With rev-vdW-DF2, we obtain for the bond-breaking step MoO2Cl2* → MoOCl2* + O* on oxygen-precovered molybdenum (110), 6.2 O nm⁻² (1.12 nm² cell) (remark: this method missed its lab check on clean surfaces' barriers; the layer rearranges into a higher form than its reference, and a lower one may exist; an adsorbed state may be short-lived) a reverse activation barrier from the separately adsorbed products of 0.62 eV.